Computed values

Compound, Space group, Case, Method, Result
TiSi, "Cmmm, #65", -, DFT-PBEsol, density of states within about 0.2 eV of the Fermi level 0.537 states/eV per atom; mean Fermi velocity 4.358 10⁵ m/s
AgNi2SbTe4, "I-42m, #121", -, DFT-r2SCAN, density of states within about 0.2 eV of the Fermi level 0.685 states/eV per atom; shear modulus (Hill average) 9.60 GPa; Young's modulus (Hill average) 27.23 GPa; elastic constant C11 66.30 GPa; elastic constant C12 49.07 GPa; elastic constant C13 49.66 GPa
AgCu, "R-3m, #166", "+1.5% strain along the [0001] axis, no transverse cell relaxation", SCAN+rVV10, "density of states within about 0.2 eV of the Fermi level 0.273 states/eV per atom; mean Fermi velocity 12.80 10⁵ m/s; energy relative to the unstrained cell 1.932 meV/atom; uniaxial stress, positive in tension 3.924 GPa"
MoReS4, -, "sheet, +3% biaxial strain in its plane", DFT-r2SCAN, "density of states within about 0.2 eV of the Fermi level 0.374 states/eV per atom; energy relative to the unstrained cell 9.977 meV/atom; mean in-plane stress, positive in tension 2.598 N/m"